## Ca2AuIn8 in P4/mmm, (0 0 1) face
r2SCAN results
surface energy per unit area: 0.6 J/m^2

## ordered Zr0.75Ti0.25O2 in I-42m, (1 1 2) face
r2SCAN+rVV10 results
surface energy per unit area: 1.6 J/m^2

## GaSe (gallium(II) selenide) in P-6m2, (11-24) face
r2SCAN+rVV10 results
surface energy per unit area: 0.8 J/m^2

## NOF3 in Pa-3, (210) surface
r2SCAN results
surface energy per unit area: 0.0 J/m^2

## KCaAg8Au2 in Pmmm, (120) surface
PBEsol results
surface energy per unit area: 0.8 J/m^2

## Er3Fe2C3 in Pnma, (1 0 2) face
r2SCAN results
surface energy per unit area: 1.4 J/m^2

## Tm5Pb2Ge2 in Cmce, (4 0 1) face
r2SCAN results
surface energy per unit area: 1.2 J/m^2

## In2TiO5 (indium titanate) in Pnma, (1 0 1) face
r2SCAN results
surface energy per unit area: 0.9 J/m^2

## C10H17 in P-1, (-1 1 1) face
r2SCAN+rVV10 results
surface energy per unit area: 0.1 J/m^2

## Si3C2S2 in P-4m2, (118) surface
r2SCAN+D4 results
surface energy per unit area: 1.7 J/m^2

## BiInS2 in P-3m1, (01-13) surface
r2SCAN+rVV10 results
surface energy per unit area: 0.3 J/m^2

## Sc4SiSe3 in I4/mmm, (100) surface
PBEsol results
surface energy per unit area: 0.7 J/m^2

## xenotime YPO4 in I41/amd, (100) surface
r2SCAN+rVV10 results
surface energy per unit area: 0.9 J/m^2

## KSc3Te4 in R-3m, (10-14) face
r2SCAN results
surface energy per unit area: 0.5 J/m^2

## Cs3InV2O8 in P-3m1, (0001) face
r2SCAN results
surface energy per unit area: 0.3 J/m^2

## chalcopyrite ZGP, (1 1 0) face
r2SCAN results
surface energy per unit area: 0.9 J/m^2

## CoO2 in Pnnm, (100) surface
r2SCAN results
surface energy per unit area: 1.6 J/m^2

## BeCo2S4 in Fd-3m, (111) surface, no spin
r2SCAN results
surface energy per unit area: 1.2 J/m^2

## TaC (tantalum monocarbide) in P6_3/mmc, (20-21) face
r2SCAN results
surface energy per unit area: 2.6 J/m^2
observed: TaC (phase not stated): mean surface energy 1.29 J/m² (1373 K)

## Sr3LaO4 in I4/mmm, (001) surface
r2SCAN results
surface energy per unit area: 0.5 J/m^2

## LiFe2GaRh2O8 in P4_32_12, (0 0 1) face
r2SCAN+U results
surface energy per unit area: 1.6 J/m^2

## Ag3Pb2Si3P6 in I-43m, (1 1 0) face
r2SCAN+rVV10 results
surface energy per unit area: 1.2 J/m^2

## TaZn2Ga in P4/mmm, (1 1 0) face
r2SCAN results
surface energy per unit area: 1.9 J/m^2

## Hf2Zr2AsN4Br2 in R-3m, (0001) face
r2SCAN+D4 results
surface energy per unit area: 0.1 J/m^2

## Sr2Br3F13 in P-1, (1 0 2) face
r2SCAN results
remark: perhaps lowered by a distortion
surface energy per unit area: 0.2 J/m^2

## ThAsS in P4/nmm, (0 0 1) face
r2SCAN+rVV10 results
surface energy per unit area: 0.8 J/m^2

## ordered Ta0.5Nb0.5N in P6_3/mmc, (20-23) face
r2SCAN results
surface energy per unit area: 2.9 J/m^2

## SrCo2Ga3Al6 in P6/mmm, (10-11) face, spin-unpolarized
r2SCAN results
surface energy per unit area: 1.3 J/m^2

## ZnBe2Se3 in Imm2, (1 0 0) face
r2SCAN results
surface energy per unit area: 0.5 J/m^2

## LiLaMg2 in Cmcm, (1 1 2) face
r2SCAN results
surface energy per unit area: 0.8 J/m^2

## ScTiRu2 in P4/mmm, (112) surface
PBEsol results
surface energy per unit area: 2.6 J/m^2

## ScP3O9 (scandium metaphosphate) in Cc, (1 0 -1) face
r2SCAN results
surface energy per unit area: 1.0 J/m^2